Simulation summary

Ti2AuGa (Cmmm) was studied in r²SCAN, where its magnitude of e²qQ/h at the Au site equals 211 MHz and its highest zero-field quadrupole resonance frequency of the Au nuclei equals 107 MHz.

a SiO2 gate dielectric on GaN (0001) was studied in r2SCAN with hybrid band edges (remark: a learned potential made the glass; this method failed its lab check), where its valence-edge offset (barrier for holes from GaN into SiO2) equals 2.97 eV and its internal photoemission barrier equals 7.14 eV. In experiments on the interface of GaN with SiO2, the valence band offset is 2 eV (GaN's edge is the higher, plasma oxidation of Si, XPS).

Within r²SCAN, Ca2FeN2 (Pnma) is found to have a T_N of 181 K.

Within r2SCAN+SOC, CaFeB (P4/nmm) is found to have an anisotropy constant K of -0.17 MJ/m³ and a MCA energy of -0.054 meV per magnetic atom.

Within r2SCAN with HSE06 band edges, the Al_{Ti} defect in TiGe2O6 (C2/c) (growth conditions giving the lowest defect formation energy) is found to have a defect formation energy with E_F halfway between the VBM and CBM of 1.03 eV.

Electrons in the conduction band of BaTeSe (Imm2) was studied in HSE06+SOC, where its (S²σ/τ)_max at T = 600 K equals 1.5 ×10¹⁰ W/(m K² s).

Li6Ir2Ge (R-3m) was studied in r²SCAN, where its principal EFG component V_zz at the Ir site equals -18.4 ×10²¹ V/m² and its (V_xx − V_yy)/V_zz at the Ir site equals 0.00.

The 193Ir Mössbauer spectrum of La5IrSi2 (Pnma) was studied in r²SCAN, where its nuclear quadrupole splitting of Ir equals 5.66 mm/s, its principal EFG component V_zz at the Ir site equals 34.1 ×10²¹ V/m² and its (V_xx − V_yy)/V_zz at the Ir site equals 0.69.

Within r²SCAN, Pr3Si6N11 (P4bm) (remark: signs depend on the cell's orientation) is found to have a d31 coefficient for second-harmonic generation of 4.07 pm/V and a d33 coefficient for second-harmonic generation of -3.52 pm/V.

rhombohedral Bi2Te3 (0001) deposited on InSe (0001) (P6_3/mmc) was studied in r2SCAN+rVV10 with HSE06 band edges, where its VBO (Bi2Te3 relative to InSe) equals 0.23 eV and its CBO (Bi2Te3 relative to InSe) equals -0.81 eV.

Sr2CoTiO6 (P4/mmm) was studied in HSE06, where its theoretical energy gap for one spin direction equals 1.58 eV.

V2CrGe6 (C222) was studied in r2SCAN+SOC, where its anisotropy constant K equals 0.017 MJ/m³ and its MCA energy equals 0.014 meV per magnetic atom.

Ti3Fe2Ag (P4/mmm) was studied in r²SCAN, where its mean spins by Hirshfeld partitioning (Fe) equals 1.48 μB.

Within r2SCAN+SOC, YTiCo2 (P4/mmm) is found to have an anisotropy constant K of -0.52 MJ/m³ and a MCA energy of -0.10 meV per magnetic atom.

The Ni_{In} defect in AgIn3P2Te2 (P-4m2) (1d (0, 0, 0.5), growth limit minimizing the defect's ΔH_f) was studied in r2SCAN+rVV10 with HSE06 band edges (remark: further charges may be stable), where its defect formation energy with E_F halfway between the VBM and CBM equals 1.70 eV.

Holes in the valence band of olivine-type CaMgGeO4 was studied in HSE06+SOC, where its (S²σ/τ)_max at room temperature equals 13 ×10¹⁰ W/(m K² s), its (S²σ/τ)_max at T = 600 K equals 20 ×10¹⁰ W/(m K² s) and its (S²σ/τ)_max at T = 900 K equals 21 ×10¹⁰ W/(m K² s).

NiPd2 (I4/mmm) was studied in r2SCAN+SOC, where its local orbital moment on Pd for spin quantisation along the c axis equals 0.036 Bohr magnetons.

Within r²SCAN, the 197Au Mössbauer spectrum of AgAu4Zn2 (I4/mmm) is found to have a nuclear quadrupole splitting of Au of 2.20 mm/s, a principal EFG component V_zz at the Au site of 19.5 ×10²¹ V/m² and a (V_xx − V_yy)/V_zz at the Au site of 0.62.

K3Er3NpS8 (R-3m) was studied in r2SCAN+rVV10 (remark: 4f levels left out), where its theoretical E_g^SOC equals 1.34 eV.

Within r²SCAN, BaSrAu2P2 (P-3m1) is found to have a principal EFG component V_zz at the Au site of 55.1 ×10²¹ V/m², a (V_xx − V_yy)/V_zz at the Au site of 0.00, a magnitude of e²qQ/h at the Au site of 728 MHz and a highest zero-field quadrupole resonance frequency of the Au nuclei of 364 MHz.

The Hf_{Si} defect in Na2HfSi2O7 (P-1) (most favourable growth environment for this defect, position 2i, (x, y, z) = (0.19, 0.56, 0.66)) was studied in r2SCAN with HSE06 band edges, where its defect formation energy with E_F halfway between the VBM and CBM equals 1.90 eV.

LaAu3F12 (R-3c) was studied in r²SCAN, where its principal EFG component V_zz at the Au site equals -19.3 ×10²¹ V/m² and its (V_xx − V_yy)/V_zz at the Au site equals 0.14.

Within r2SCAN+rVV10, P-4m2 InGaP2(100) [zincblende (110)] on Ima2 Sr2In2O5(100) is found to have an ideal work of separation (W_sep) of 1.47 J m-2 and a dipole potential step across the interface of 2.07 eV.

Nb on Mo's site in AgMoO2(PO4) (P21/c) (site 4e at 0.38 0.6 0.13) was studied in r2SCAN with HSE06 band edges, where its number of unpaired electrons in the +1 charge state equals 0.00.